Simulation summary

With GGA-PBE, we obtain for sodium magnesium arsenide (NaMgAs) (space group P4/nmm) (remark: doubtful: it includes the strain energy of another functional's geometry) an E_f of -0.64 eV per atom. Calculations on GeIr2Ni2Si3 (space group Pm) with GGA-PBE (remark: doubtful: it includes the strain energy of another functional's geometry) yield an E_f of -0.51 eV per atom.